According to HSE06, the hydrogen–carbon complex (H(i)–C(i)) in cubic diamond (C) (net spin moment: 0 μB for charge +1, 1 μB for charge 0) has a mass-weighted structural difference ΔQ = (Σ mi ΔR_i²)^½ between charge states +1 and 0 of 0.34 amu^½ Å and a largest single-atom relaxation between charge states +1 and 0 of 0.03 Å.
According to HSE06, the silicon–boron complex (Si(i)–B(Si)) in Si (net spin moment: 1 μB for charge 0, 0 μB for charge -1) (remark: one charge is never the lowest (negative U)) has a mass-weighted structural difference ΔQ = (Σ mi ΔR_i²)^½ between charge states 0 and -1 of 2.18 amu^½ Å and a largest single-atom relaxation between charge states 0 and -1 of 0.26 Å.
At the HSE06 level, H interstitial close to the Ge(111)/GeO2 interface (1.2 Å inside a-GeO2 from interface 1, O coordination number 1 (q = +1) and 1 (q = -1)) (remark: one site in one model; the H stays a proton, with its electrons on the stack's own atoms; this method missed its lab check; includes rebonding) shows a mass-weighted atomic displacement on charge capture or emission, ΔQ (+1/-1) of 12.8 amu^½ Å.
At the HSE06 level, the oxygen–tungsten complex (O(i)–W(In)) in GaInO4Zn in P2/m, no. 10 (cation-ordered model, 6-fold O-coordinated In site, mean neighbour distance 2.19 Å, spin moment 0 μB at charge +1 and 1 μB at charge 0, higher-energy local minimum at charge +1) shows a mass-weighted structural difference ΔQ = (Σ mi ΔR_i²)^½ between charge states +1 and 0 of 2.44 amu^½ Å and a largest single-atom relaxation between charge states +1 and 0 of 0.13 Å.
According to HSE06, the vacancy–hafnium complex (V(Ga)–Hf(Ga)) in beta-Ga2O3 (Ga sites: CN = 4 to O, d_avg = 1.84 Å, and CN = 4 to O, d_avg = 1.84 Å, M = 1 μB (q = +1), 2 μB (q = 0), metastable at q = +1) (remark: it has rearranged away from the named sites; one charge is never the lowest (negative U); may be a broken-symmetry spin state; its two charges lie on unlike sites) has a mass-weighted structural difference ΔQ = (Σ mi ΔR_i²)^½ between charge states +1 and 0 of 2.49 amu^½ Å and a largest single-atom relaxation between charge states +1 and 0 of 0.25 Å.
According to DD-r2SCAN, Ge on Si's site next to a vacancy of Si in 4H-SiC in P63mc (on the hexagonal site of Si and the hexagonal site of Si, net spin 2 μB at charge 0 and 3 μB at charge -1, in a metastable form at charge 0) (remark: the same atoms are lower as another defect; may be a broken-symmetry spin state; the pair isn't bound at some charges) has a mass-weighted structural difference ΔQ = (Σ mi ΔR_i²)^½ between charge states 0 and -1 of 0.66 amu^½ Å and a largest single-atom relaxation between charge states 0 and -1 of 0.06 Å.
At the HSE06 level, interstitial C near the interface between nitrided SiO2 and the polar faces of 4H-SiC (5.6 Å into the amorphous SiO2 from interface 2, the C face, (000-1), of 4H-SiC against nitrided SiO2, bonded to 2 O + 1 Si at charge +2, bonded to 1 O + 2 Si at charge -2) (remark: one site in one model; a metastable level; includes a wider rearrangement of the stack; this method missed its lab check; includes rebonding) shows a mass-weighted atomic displacement on charge capture or emission, ΔQ (+1/0) of 16.4 amu^½ Å.
According to HSE06, O-vacancy defect near the interface of an amorphous Y2O3 film on amorphous SiO2 (d = 3.0 Å from interface 1 into a-SiO2, local coordination 2 × Si) (remark: one site in one model; a nearby site is lower; a lower state of another sort isn't counted; includes a wider rearrangement of the stack; not converged with the cell's size; this method missed its lab check; includes rebonding) has a mass-weighted atomic displacement on charge capture or emission, ΔQ (+2/0) of 21.1 amu^½ Å.
According to r2SCAN, the vacancy–carbon complex (V(O)–C(O)) in alpha-Al2O3 (net spin moment: 0 μB for charge 0, 1 μB for charge -1) has a mass-weighted structural difference ΔQ = (Σ mi ΔR_i²)^½ between charge states 0 and -1 of 1.98 amu^½ Å and a largest single-atom relaxation between charge states 0 and -1 of 0.21 Å.
At the DD-r2SCAN level, Mg on Ga's site next to a vacancy of Ga in wurtzite GaN in P63mc (net spin 0 μB at charge 0 and 1 μB at charge -1, in a metastable form at charge -1) shows a mass-weighted structural difference ΔQ = (Σ mi ΔR_i²)^½ between charge states 0 and -1 of 2.24 amu^½ Å and a largest single-atom relaxation between charge states 0 and -1 of 0.17 Å.
According to DD-r2SCAN, cobalt substituting for titanium in anatase O2Ti in I4_1/amd, no. 141 (net spin moment: 2 μB for charge +1, 1 μB for charge 0) (remark: the same atoms are lower as another defect) has a mass-weighted structural difference ΔQ = (Σ mi ΔR_i²)^½ between charge states +1 and 0 of 2.57 amu^½ Å and a largest single-atom relaxation between charge states +1 and 0 of 0.28 Å.
According to HSE06, the oxygen–hafnium complex (O(i)–Hf(Si)) in beta-N4Si3 in P6_3/m, no. 176 (net spin moment: 0 μB for charge 0, 1 μB for charge -1) (remark: one charge is never the lowest (negative U)) has a mass-weighted structural difference ΔQ = (Σ mi ΔR_i²)^½ between charge states 0 and -1 of 4.68 amu^½ Å and a largest single-atom relaxation between charge states 0 and -1 of 0.72 Å.
According to HISS, a vacancy of La in rhombohedral LaAlO3 in R-3c (net spin 3 μB at charge 0 and 2 μB at charge -1) (remark: the spin is unsure) has a mass-weighted structural difference ΔQ = (Σ mi ΔR_i²)^½ between charge states 0 and -1 of 3.26 amu^½ Å and a largest single-atom relaxation between charge states 0 and -1 of 0.23 Å.
At the HSE06 level, a titanium-site vacancy in antiferrodistortive O3SrTi (spin state with total moment 1 μB for defect charge -1 and 0 μB for defect charge -2, metastable form of the defect at charge -1) (remark: one charge is never the lowest (negative U); depends on the cell's size; may include a distortion of the host itself) shows a mass-weighted structural difference ΔQ = (Σ mi ΔR_i²)^½ between charge states -1 and -2 of 3.33 amu^½ Å and a largest single-atom relaxation between charge states -1 and -2 of 0.28 Å.
According to HSE06, Cd on In's site in bixbyite In2O3 in Ia-3 (on the In site with 6 O neighbours at a mean 2.19 Å, net spin 2 μB at charge +1 and 1 μB at charge 0) (remark: the same atoms are lower as another defect) has a mass-weighted structural difference ΔQ = (Σ mi ΔR_i²)^½ between charge states +1 and 0 of 2.69 amu^½ Å and a largest single-atom relaxation between charge states +1 and 0 of 0.11 Å.
At the HSE06 level, molybdenum substituting for gallium in GaP (net spin moment: 2 μB for charge +1, 1 μB for charge 0) shows a mass-weighted structural difference ΔQ = (Σ mi ΔR_i²)^½ between charge states +1 and 0 of 1.02 amu^½ Å and a largest single-atom relaxation between charge states +1 and 0 of 0.03 Å.
According to r2SCAN, bismuth substituting for tin in rutile O2Sn in P4_2/mnm, no. 136 (net spin moment: 1 μB for charge 0, 0 μB for charge -1) has a mass-weighted structural difference ΔQ = (Σ mi ΔR_i²)^½ between charge states 0 and -1 of 1.19 amu^½ Å and a largest single-atom relaxation between charge states 0 and -1 of 0.08 Å.
According to HSE06, zinc substituting for yttrium in cubic O3Y2 (Y site, CN = 6 (O), d_avg = 2.28 Å, M = 3 μB (q = +2), 2 μB (q = +1), metastable at q = +2) (remark: the same atoms are lower as another defect) has a mass-weighted structural difference ΔQ = (Σ mi ΔR_i²)^½ between charge states +2 and +1 of 2.67 amu^½ Å and a largest single-atom relaxation between charge states +2 and +1 of 0.19 Å.
According to r2SCAN, As on Ga's site in CuAu-I ordered InGaAs2 in P-4m2 (net spin 1 μB at charge +1 and 0 μB at charge 0) (remark: one charge would lose its carrier to a band) has a mass-weighted structural difference ΔQ = (Σ mi ΔR_i²)^½ between charge states +1 and 0 of 2.06 amu^½ Å and a largest single-atom relaxation between charge states +1 and 0 of 0.09 Å.
At the HISS level, a zirconium-site vacancy in zircon-type O4SiZr (net spin moment: 1 μB for charge +1, 0 μB for charge 0) shows a mass-weighted structural difference ΔQ = (Σ mi ΔR_i²)^½ between charge states +1 and 0 of 2.22 amu^½ Å and a largest single-atom relaxation between charge states +1 and 0 of 0.19 Å.
According to r2SCAN, tin substituting for arsenic in AsGa (net spin moment: 1 μB for charge 0, 0 μB for charge -1) (remark: depends on the cell's size) has a mass-weighted structural difference ΔQ = (Σ mi ΔR_i²)^½ between charge states 0 and -1 of 1.28 amu^½ Å and a largest single-atom relaxation between charge states 0 and -1 of 0.06 Å.
At the HISS level, gold substituting for aluminum in AlN (net spin moment: 2 μB for charge 0, 1 μB for charge -1) shows a mass-weighted structural difference ΔQ = (Σ mi ΔR_i²)^½ between charge states 0 and -1 of 2.02 amu^½ Å and a largest single-atom relaxation between charge states 0 and -1 of 0.13 Å.
At the HSE06 level, interstitial H near the interfaces of ZrO2 on an interfacial SiO2 layer on Si(001) (2.4 Å into a-ZrO2 from interface 2 (first SiO2-ZrO2 interface), bonded to 1 O for q = +1, to 2 Zr for q = -1) (remark: one site in one model; not converged with the cell's size; this method missed its lab check; includes rebonding) shows a mass-weighted atomic displacement on charge capture or emission, ΔQ (+1/-1) of 17.4 amu^½ Å.
According to DD-r2SCAN, interstitial H next to interstitial O in zinc-blende SiGe in F-43m (an ordered alloy, net spin 0 μB at charge +1 and 1 μB at charge 0, in a metastable form at charge +1) (remark: one charge is never the lowest (negative U)) has a mass-weighted structural difference ΔQ = (Σ mi ΔR_i²)^½ between charge states +1 and 0 of 7.25 amu^½ Å and a largest single-atom relaxation between charge states +1 and 0 of 1.08 Å.
At the r2SCAN level, C on Si's site next to interstitial F in alpha-quartz SiO2 in P3221 (net spin 0 μB at charge +1 and 1 μB at charge 0) (remark: the same atoms are lower as another defect; it has rearranged away from the named sites) shows a mass-weighted structural difference ΔQ = (Σ mi ΔR_i²)^½ between charge states +1 and 0 of 11.56 amu^½ Å and a largest single-atom relaxation between charge states +1 and 0 of 1.53 Å.
At the r2SCAN level, beryllium substituting for zirconium in monoclinic O2Zr (spin state with total moment 0 μB for defect charge 0 and 1 μB for defect charge -1, metastable form of the defect at charge -1) (remark: it has rearranged away from the named sites; the same atoms are lower as another defect; one charge is never the lowest (negative U)) shows a mass-weighted structural difference ΔQ = (Σ mi ΔR_i²)^½ between charge states 0 and -1 of 6.52 amu^½ Å and a largest single-atom relaxation between charge states 0 and -1 of 1.02 Å.
According to HISS, Fe on B's site in BN in F-43m (net spin 0 μB at charge +1 and 1 μB at charge 0, in a metastable form at charge 0) (remark: a lower electronic state was found) has a mass-weighted structural difference ΔQ = (Σ mi ΔR_i²)^½ between charge states +1 and 0 of 0.88 amu^½ Å and a largest single-atom relaxation between charge states +1 and 0 of 0.10 Å.
According to r2SCAN, N on O's site in HfZrO4 in Pc (on the O site with 2 Hf + 2 Zr neighbours at a mean 2.19 Å, net spin 1 μB at charge +6 and 0 μB at charge +5) (remark: it has rearranged away from the named sites; one charge is never the lowest (negative U); an unsure charge correction; one charge would lose its carrier to a band; a lower structure may be missing) has a mass-weighted structural difference ΔQ = (Σ mi ΔR_i²)^½ between charge states +6 and +5 of 2.79 amu^½ Å and a largest single-atom relaxation between charge states +6 and +5 of 0.14 Å.
According to DD-r2SCAN, the hydrogen–vacancy complex (H(i)–V(Hf)) in baddeleyite-type HfO2 (spin state with total moment 0 μB for defect charge +1 and 1 μB for defect charge 0, metastable form of the defect at charge +1) (remark: may be a broken-symmetry spin state) has a mass-weighted structural difference ΔQ = (Σ mi ΔR_i²)^½ between charge states +1 and 0 of 3.46 amu^½ Å and a largest single-atom relaxation between charge states +1 and 0 of 0.15 Å.
At the HSE06 level, an interstitial H atom close to the interface of a-Al2O3 with bixbyite-type In2O3(001) (0.4 Å from interface 2 in a-Al2O3, bonded to 1 O for q = +1 and to 1 In for q = -1) (remark: one site in one model; one charge is only metastable; this method missed its lab check; includes rebonding) shows a mass-weighted atomic displacement on charge capture or emission, ΔQ (+1/-1) of 10.8 amu^½ Å.
According to HSE06, a missing Ge atom close to the SiO2/Ge(001) heterointerface (2.0 Å on the Ge side of interface 1, site bonded to 4 Ge atoms) (remark: one site in one model; not converged with the cell's size; this method missed its lab check) has a mass-weighted atomic displacement on charge capture or emission, ΔQ (0/-2) of 13.2 amu^½ Å.
According to HSE06, interstitial H near the interface of nitrided SiO2 on Si0.75Ge0.25(110) strained to Si (5.1 Å from interface 2 in a-SiO2, bonded to 1 O for q = +1 and to 1 Si for q = -1) (remark: one site in one model; one charge is only metastable; its depth differs with its charge; this method missed its lab check; includes rebonding) has a mass-weighted atomic displacement on charge capture or emission, ΔQ (+1/0) of 4.9 amu^½ Å.